First-principles data

Within r²SCAN, Mg3Hf2Ru (P4/mmm) is found to have a crystallographic density Dx of 7.245 g/cm^3, a ⟨dNN⟩ of 2.936 Å, a unit-cell parameter a of 3.192 Å, a unit cell dimension c of 11.94 Å and an average of the 13 shortest interatomic distances from the Hf site of 3.067 Å.